Calculated properties

At the DFT (r2SCAN) level, Te at infinite dilution in V2Zr2C3 (#12) shows an enthalpy of solution of Te substituting for C of 4.72 eV, a C-site substitutional solution enthalpy of Te at solute saturation of 6.20 eV and a misfit volume of substitutional tellurium on the carbon sublattice of 18.7 Å3.